{"formula": "gas-phase formation of Ga(C2H5)2Cl and Si(CH2CH3)(CH3)3 from Ga(C2H5)3 and SiCl(CH3)3 via ligand exchange", "xc": "ωB97X-D3(BJ)", "length of the new gallium–chlorine bond in the first reaction product [Å]": 2.17, "Ga–Cl Mayer bond order in the first product (new bond)": 1.03, "q_Ga (Hirshfeld, product 1) [e]": 0.51, "Si-C distance (new bond, second product) [Å]": 1.88, "Si-C Mayer BO (bond formed, product 2)": 1.07, "charge on the silicon centre in the second product by Hirshfeld partitioning [e]": 0.38}